Task: estimate the CCSD(T)//ωB97X-D3(BJ) result for the gas-phase bond fission of HOCO yielding CO2 + H (parent molecule: hydroxyformyl radical) (remark: not checked against measurements).
Answer: bond dissociation energy at 0 K -0.05 eV

Q: What does r²SCAN give for Cl on O's site in amorphous In-Ga-Zn oxide (In:Ga:Zn = 1:1:4) (charge +1, as a chloride ion, with Cl bonded to Ga at 2.50 Å, Zn at 2.60 Å, In at 2.63 Å, Zn at 2.70 Å) (remark: a learned potential made the glass)?
A: The highest harmonic wavenumber of the defect with the host atoms frozen is 231 cm^-1 and the QTAIM charge of that Cl atom is -0.67 e.

Task: estimate the LAK on r²SCAN geometries result for an O atom (bonded to 4 In; to 3 In without the defect; 2.60 Å from the defect) at interstitial H (charge -1; as H on metal; nearest metals In at 1.8 Å, In at 1.9 Å, In at 2.6 Å, Zn at 3.2 Å and In at 3.6 Å) in non-crystalline InGaZnO4 formed by cooling at 270 kelvin per picosecond (remark: such values missed their lab check; a learned potential made the glass; usually not the lowest form at this charge).
Answer: C_Q(¹⁷O) 1.43 MHz

Task: estimate the PBEsol on rescaled r²SCAN geometries result for the Ta-B pair (Ta on Cu's site and interstitial B) in Cu (copper) [Fm-3m] (separated by 4.14 Å, 1 host atom adjacent to both, 6 Cu around B, 108-site supercell) (remark: not checked against measurements; the lone B has another site of nearly the same energy).
Answer: binding energy E_b (positive values indicate an attractive interaction) -0.025 eV

Q: What does r²SCAN give for interstitial Fe in diamond cubic Si [Fd-3m] (remark: a lower state may be missing)?
A: The N_unpaired (q = +1) is 3, the N_unpaired (q = 0) is 2, the Fe local moment for q = +1 (PAW sphere) is 2.50 μB and the Fe local moment for q = 0 (PAW sphere) is 2.00 μB.

Q: What does DD-RSH-CAM give for a Mo_Hf center in monoclinic hafnia?
A: The luminescence band width at room temperature for capture of an electron by the defect with charge +1 is 0.77 eV.

Q: What does PBEsol ΔSCF on HSE06 geometries give for a Si atom (bonded to 4 Si at 2.34 to 2.35 Å; 2.7 Å from the defect's centre; 7.2 Å into the Si from the Si/SiO2 interface at the channel's lower face) at interstitial H (charge -1; 7.4 Å into the Si from the Si/SiO2 interface at the channel's lower face) in a stack of HfO2 on Si(001) with an interfacial SiO2 layer (remark: atoms' shifts narrowly missed their lab check; one small model of the interface; the frozen core made Si's shifts 12% too large in test molecules)?
A: The Si 2p chemical shift relative to the same atom in the absence of the defect is -0.38 eV, the initial-state Si 2p binding energy shift relative to the same atom in the defect-free structure is -0.35 eV and the core-hole screening contribution to the Si 2p shift with respect to the same atom in the absence of the defect is -0.03 eV.

Q: What does ωB97M-V//ωB97X-D3(BJ) give for the gas-phase dissociative ionization e⁻ + Ir(hfac)(CO)2 → Ir(hfac)(CO)⁺ + CO + 2 e⁻ (hfac: hexafluoroacetylacetonato) (remark: not checked against measurements; far from the other functionals)?
A: The E_th (thermochemical, 0 K) is 11.04 eV.

Q: What does ωB97M(2) with measured sublimation enthalpies and rev-vdW-DF2's formation energy of the solid give for the reaction Ru(CO)4(g) + 6 Al(CH3)3(g) → RuAl6(s) + 4 CO(g) + 18 CH3(g) (remark: the same calculation in ωB97M-V missed its lab check)?
A: The enthalpy of reaction at 298 K is 30.39 eV.

Q: What does r²SCAN+rVV10 give for the reaction Si-H + H2 → Si-H + H2 of one molecule with one Si-H bond in amorphous SiN:H containing 20 at.% hydrogen (modeled as Si44N62H26) (one site selected as typical, initial bond length 1.45 Å, attacked Si linked to 1 H and 3 N, leaving-group H to 1 Si) (remark: this method missed its lab check on reaction energies; the glass is a bond-switching model; an exchange, so it measures only a rearrangement of the glass)?
A: The reaction energy ΔE (from the isolated molecule and bare glass, byproduct released as gas, negative if favorable) is 0.00 eV.

Q: What does r²SCAN+rVV10//rev-vdW-DF2 give for atomic Ni adsorbed on Si-terminated NiSi2(111) (remark: the same calculation in rev-vdW-DF2 missed its lab check)?
A: The formation energy referenced to solid Ni is -0.28 eV.

Q: What does r²SCAN give for an O atom (bonded to 1 In and 2 Ga; 1.74 Å from the defect) at interstitial H (charge +1; as a hydroxyl; nearest metals Zn at 2.3 Å, Zn at 2.5 Å, Ga at 2.5 Å, In at 2.9 Å and Ga at 3.0 Å) in amorphous In-Ga-Zn-O (In:Ga:Zn = 1:1:2) (remark: such values missed their lab check; a learned potential made the glass)?
A: The C_Q(¹⁷O) is -3.86 MHz and the quadrupole asymmetry parameter η is 0.44.

Q: What does r²SCAN give for boron-doped wurtzite AlN (16.7% of cation sites) ((0001) film, biaxial strain ε = -3%, one Al40B8N48 quasirandom cell, no domain walls) (remark: not checked against measurements; linear only in small strains)?
A: The elastic tensor component C11 is 509 GPa, the elastic tensor component C12 is 195 GPa, the elastic tensor component C13 is 112 GPa, the elastic tensor component C33 is 431 GPa and the elastic tensor component C44 is 120 GPa.

Task: estimate the r²SCAN result for tetragonal (P42/nmc) Hf0.5Zr0.5O2 with Pb on 3.12% of the cation sites and compensating vacancies on 1.56% of the O sites (stress-free, one quasi-random Zr16Hf15PbO63 cell) (remark: the same calculation in r2SCAN+rVV10 missed its lab check; the tetragonal cell is distorted, and is tetragonal only on average; the cell is held, and may deform if free; linear only in small fields; functionals disagree widely).
Answer: orientationally averaged static dielectric constant, clamped cell 38.7, smallest principal value of ε_r^S (static) 20.9, intermediate principal static dielectric constant at constant strain 47.1 and greatest principal value of the static relative permittivity tensor at zero strain change 48.0

Task: estimate the PBEsol result for TiO2 with a rutile-type crystal structure ((101) layer biaxially strained by +0.5%, P1 space group) (remark: not checked against measurements; its symmetry isn't settled).
Answer: calculated E_gap 1.88 eV

Q: What does HSE06 give for a Tc_Si center in alpha-quartz silicon dioxide [P3_221] (most stable configuration of each charge state) (remark: the spin is unsure; the supercell may bias an open shell's anisotropy; not checked against measurements)?
A: The rate of change of formation energy with (001) in-plane biaxial tensile strain at charge 0 is -20 meV/%, the rate of change of the formation energy with uniaxial-stress tensile strain along [100], q = 0, lowest value over orientations is -12 meV/% and the dE_f/dε for uniaxial stress ∥ [100] (ε > 0 in tension, q = 0, max. over orientations) is -7 meV/%.

Q: What does transition-state theory on RPBE//r²SCAN+rVV10 give for the reaction PH3(g) → PH2* + H* (dissociative adsorption; PH2 goes to the Ga atom and H to the As atom) at two bonded surface atoms (bare Ga and bare As) on bare GaAs(110) surface (1.35 nm² slab cell) (remark: r2SCAN+rVV10 missed its lab check on barriers)?
A: The log10 r (r in s⁻¹ per free site), from the gas phase at 1 Torr and 400 °C is -6.3, the log10 r (r in s⁻¹ per free site), from the gas phase at 1 Torr and 550 °C is -4.7 and the log10 r (r in s⁻¹ per free site), from the gas phase at 1 Torr and 700 °C is -3.5.

Q: What does r²SCAN+rVV10 give for benzaldehyde adsorbed on clean (100)-oriented TiN surface (lateral cell area: 1.16 nm²)?
A: The shortest O–Ti distance between the molecule and the surface (O in the molecule, Ti in the surface) is 1.95 Å, the shortest C–Ti distance between the molecule and the surface (C in the molecule, Ti in the surface) is 2.53 Å, the largest O-C bond stretch on adsorption is 11 % and the net Bader charge of the adsorbed molecule is -1.15 e.

Q: What does HSE06 give for non-defect Ga-O bond near the interface of a-InGa3Zn2O8 covered by a-HfO2 (2.2 Å into the amorphous InGa3Zn2O8 from interface 1, total charge 0, reaction: Ga-O + HF → Ga-F + H-O) (remark: one path at one site in one model; the bonds that change differ from those named; an end point may not be fully relaxed; the path dips below its start; not checked against measurements)?
A: The initial-state energy, E_IS, with the lone neutral site and HF in the gas phase as the energy zero is -0.05 eV.

Q: What does B2GP-PLYP-D3(BJ)//ωB97X-D3(BJ) give for SiH2Br⁻ formation by electron attachment to gas-phase SiH2FBr with loss of a neutral fluorine atom (remark: not checked against measurements)?
A: The E_th (thermochemical, 0 K) is 4.57 eV.

Task: estimate the transition-state theory on PBEsol with r²SCAN+rVV10's prefactor result for W adatom (single) on W(110), top layer W_3In in composition (remark: not checked against measurements; the adatom is metastable, as it's lower once it enters or rearranges the surface; the added element's arrangement is assumed; the prefactor is assumed, and may be tenfold off).
Answer: exchange rate per path with a surface atom at 25 °C 1.9e-31 s⁻¹, exchange rate per path with a surface atom at 100 °C 1e-22 s⁻¹, exchange rate per path with a surface atom at 250 °C 9.6e-13 s⁻¹ and exchange rate per path with a surface atom at 400 °C 3.2e-07 s⁻¹

Task: estimate the PBEsol on rescaled r²SCAN geometries result for O trapped at a vacancy of Al in TiAl3 [I4/mmm] (the lowest of the inequivalent Al sites, O next to 2 Al and 2 Ti, including the vacancy's formation, O taken from H2O with release of H2, removed Al referred to the pure element) (remark: not checked against measurements).
Answer: E_sol (no ZPE) 1.57 eV and energy of solution corrected for zero-point vibrations using r2SCAN frequencies 1.34 eV

Q: What does HSE06 on r²SCAN geometries give for an O atom (bonded to 2 In and 2 Ga; 2.82 Å from the defect) at an O vacancy holding one H (charge -1; as H on metal; the missing O was bonded to 3 In and 1 Zn; nearest metals In at 2.2 Å, In at 2.2 Å, Zn at 2.3 Å, In at 2.3 Å and Ga at 3.2 Å) in amorphous In-Ga-Zn-O (In:Ga:Zn = 4:2:3) (remark: such values missed their lab check; a learned potential made the glass; it may ionize in a larger cell; metals trap two of the electrons, and in HSE06 such forms are almost never as stable as charge +1)?
A: The C_Q(¹⁷O) is 1.63 MHz.

Q: What does scalar-relativistic Hartree-Fock give for a pair of neutral C and Cd atoms in vacuum (lowest state found, E(AB) − E(A) − E(B)) (remark: not checked against measurements)?
A: The interaction energy at a separation of 1.6 Å is 3.471 eV, the interaction energy at a separation of 1.8 Å is 0.758 eV and the interaction energy at a separation of 2 Å is -0.289 eV.

Task: estimate the CCSD(T)//ωB97X-D3(BJ) result for the gas-phase ion-pair formation e⁻ + AlMe2(OH) → AlMe(OH)⁺ + CH3⁻ + e⁻ (remark: not checked against measurements).
Answer: E_th (thermochemical, 0 K) 10.07 eV

Task: estimate the RPBE on r²SCAN+rVV10 geometries result for a slab of Pca2_1 ZrO2(001) in contact on both sides with the Co face of short-circuited CoSi2(001) electrodes (8-cation-layer film, CaF2-type CoSi2 electrodes strained to the film's lattice, monodomain, sharp interfaces, polarization referenced to the cubic fluorite phase) (remark: the same calculation in HSE06 missed its lab check).
Answer: n-type SBH (polarization away from the interface) 1.28 eV, n-type Schottky barrier with polarisation pointing towards the interface 2.31 eV, E_F − E_V at the interface that the polarisation points away from 2.69 eV and φ_Bp at the interface where P points from the film into the electrode 1.65 eV

Q: What does DD-PBE0 give for Cl_O in amorphous In-Ga-Zn-O (In:Ga:Zn = 3:1:1) (n-type limit (E_F at the CBM), chemical potentials set by ½Cl2 and ½O2, original first shell of the O site: Ga at 1.87 Å, In at 2.18, 2.25 and 2.30 Å) (remark: a learned potential made the glass; not checked against measurements; one site in one model)?
A: The E_form, charge state +1 is 2.89 eV.

Q: What does RPBE-D3//r²SCAN+rVV10 give for MeOH adsorbed on β-Si3N4(0001) with 6.0 OH and 6.0 NH per nm² (intact molecule, surface coverage 0.67 nm^-2) (remark: not checked against measurements; the surface is metastable, as it has a lower form)?
A: The adsorption energy E_ads (negative = exothermic) is -0.58 eV.

Q: What does PW6B95-D3(BJ)//ωB97X-D3(BJ) give for the gas-phase formation of BClF2 and HF from BF3 and HCl by protonolysis?
A: The enthalpy of reaction at 298 K is 66.8 kJ/mol.

Task: estimate the scalar-relativistic PBE0 result for a pair of neutral Ti and Ag atoms in vacuum (lowest state found, E(AB) − E(A) − E(B)) (remark: not checked against measurements).
Answer: interaction energy at a separation of 1.2 Å 51.68 eV, interaction energy at a separation of 1.3 Å 33.40 eV, interaction energy at a separation of 1.4 Å 21.53 eV, interaction energy at a separation of 1.5 Å 13.89 eV, interaction energy at a separation of 1.6 Å 8.962 eV and interaction energy at a separation of 1.8 Å 3.390 eV

Q: What does scalar-relativistic PBE0 give for a pair of neutral As and Tc atoms in vacuum (energies in the center-of-mass system, collision at zero impact parameter, lowest state found) (remark: not checked against measurements)?
A: The turning-point distance for a collision energy of 1 eV is 1.774 Å, the turning-point distance for a collision energy of 3 eV is 1.702 Å, the turning-point distance for a collision energy of 10 eV is 1.556 Å, the turning-point distance for a collision energy of 30 eV is 1.361 Å, the turning-point distance for a collision energy of 100 eV is 1.106 Å and the turning-point distance for a collision energy of 300 eV is 0.861 Å.

Task: estimate the RPBE//rev-vdW-DF2 result for NO(ad) on a Ru(0001) slab preloaded with 1.9 C5H4Et groups per nm² (simulation cell of 1.59 nm² in the surface plane) (remark: the same calculation in rev-vdW-DF2 missed its lab check on clean surfaces).
Answer: E_ads (negative if bound) -2.40 eV